Simulation summary

Q: What does HSE06+D3 give for Bi1 Cu1 F8 in P-1?
A: The theoretical least direct gap is 3.55 eV, the theoretical band gap with spin-orbit coupling is 3.55 eV, the density is 5.09 g/cm³ and the energy above competing phases is 12 meV/atom.

Q: What does DD-r²SCANH give for C16 Cr1 F48 S7 in P1?
A: The excess of the least direct gap over the band gap by DD-r2SCANH is 0.00 eV.

Q: What does DFT (r2SCAN) give for Ca3Ga2Sn3O12 in I41/acd?
A: The volume is 12.8 Å³ per atom.

Task: estimate the DFT (r2SCAN) result for LaCu3Al2Ta2O12 in Pn-3.
Answer: density 7.52 g/cm³, energy above competing phases 67 meV/atom, cohesive energy 6.20 eV/atom and states at Fermi level 0.43 per eV per atom

Task: estimate the DFT (r2SCAN) result for Ca3GaAs3 in Pnma.
Answer: bulk modulus 50 GPa

Task: estimate the r²SCAN+U+rVV10 result for As1 Cu1 O4 in Cmmm.
Answer: volume 9.3 Å³ per atom

Q: What does DFT (r2SCAN) give for S3 Sn1 Tl4 in P4/ncc?
A: The theoretical band gap is 0.72 eV.

Task: estimate the hybrid DFT (HSE06) result for Al1 Ga1 Te2 in P-1.
Answer: theoretical least direct gap 1.97 eV and theoretical band gap with spin-orbit coupling 1.90 eV

Q: What does DFT (r2SCAN) give for BiAlO4 in P-421m?
A: The density is 7.40 g/cm³, the energy above competing phases is 92 meV/atom and the cohesive energy is 4.72 eV/atom.

Q: What does r²SCAN+rVV10 give for Sc1 Si1 Te3 in R-3?
A: The formation energy is -0.81 eV per atom.

Q: What does DFT (r2SCAN) give for Au1 Bi9 Nb4 O36 W4 in Pm?
A: The bulk modulus is 70 GPa.

Task: estimate the r²SCAN+rVV10 result for F2 Ga8 O11 in C2/m.
Answer: theoretical band gap 3.09 eV

Q: What does DFT (r2SCAN) give for the (20-1) face of La2 Mg2 O12 Sb1 Sr2 Ta1 in P21?
A: The surface energy is 1.45 J/m².

Task: estimate the spin-polarised G0W0 from r²SCAN result for MnFeH4 in P1 (start: r²SCAN).
Answer: margin from the conduction edge up to the lowest empty d level by G0W0 from r2SCAN 0.00 eV

Task: estimate the DFT (r2SCAN) result for Mg2 N5 W3 in P-6m2.
Answer: formation energy -0.88 eV per atom

Q: What does HSEsol give for BaSrAlTaO6 in F-43m?
A: The formation energy is -3.25 eV per atom.

Task: estimate the hybrid DFT (HSE06) result for N4 Si1 Sn1 Zn2 in Pc.
Answer: theoretical least direct gap 3.03 eV, theoretical band gap with spin-orbit coupling 2.93 eV, density 5.87 g/cm³ and energy above competing phases 24 meV/atom

Task: estimate the DFT (r2SCAN) result for the (013) face of Be1 Os1 Si1 in Ama2 (remark: may be polar).
Answer: surface energy 2.52 J/m²

Q: What does r²SCAN+U ΔSCF, scaled to measurement give for La3 N11 Si6 in P4bm?
A: The estimated energy of Ce³⁺'s lowest 4f-5d absorption is 2.75 eV.

Q: What does DFT (r2SCAN) give for N1 Ti2 in P-3m1?
A: The theoretical band gap is 0.00 eV.

Q: What does hybrid DFT (HSE06) give for Ga1 O3 Tl1 in P63/mmc?
A: The theoretical band gap is 1.85 eV.

Q: What does r²SCAN+U+rVV10 give for Cs2 O10 Ti3 Y2 in P-1?
A: The bulk modulus is 72 GPa.

Q: What does r²SCAN+U ΔSCF give for Al1 Li1 N4 P1 Y1 in I-4?
A: The Stokes shift of Ce³⁺ is 0.18 eV.

Task: estimate the DFT (r2SCAN) result for N4 Si2 Zr1 in P63/mmc (nonmagnetic calculation).
Answer: density 4.29 g/cm³ and cohesive energy 6.03 eV/atom